Calculated properties

* Ho2SbO2 [I4/mmm]: PBEsol+U near-Fermi-level density of states (DOS, window half-width ≈ 0.2 eV) 0.128 states/eV per atom, spin polarisation near the Fermi level -0.11 %, maximum local spin moment 3.944 Bohr magnetons
* Ni5GaSe2 [I4/mmm], atomically thin sheet, 1L: optB86b-vdW near-Fermi-level density of states (DOS, window half-width ≈ 0.2 eV) 0.486 states/eV per atom
* Ca2PdAu, (110) thin film, with a thickness of about 10 Å: HSE12 near-Fermi-level density of states (DOS, window half-width ≈ 0.2 eV) 0.306 states/eV per atom
* Sc2Pd3Sn2(11-20) surface [R3m], d_slab = 9.1 Å: LDA near-Fermi-level density of states (DOS, window half-width ≈ 0.2 eV) 0.765 states/eV per atom
* Sc4RhCu2Ga [R-3m]: r2SCAN+D3(BJ) near-Fermi-level density of states (DOS, window half-width ≈ 0.2 eV) 0.581 states/eV per atom
* KPtF6(11-20) surface [R-3m], d_slab = 3.8 Å: r²SCAN near-Fermi-level density of states (DOS, window half-width ≈ 0.2 eV) 1.767 states/eV per atom
* Ti2VMo2(0001) surface [R-3m], d_slab = 18.0 Å: HSE near-Fermi-level density of states (DOS, window half-width ≈ 0.2 eV) 0.826 states/eV per atom
* Hf4C2SiGe [P-6m2], (11-20) surface, 8.1 Å film: HSE03 near-Fermi-level density of states (DOS, window half-width ≈ 0.2 eV) 0.420 states/eV per atom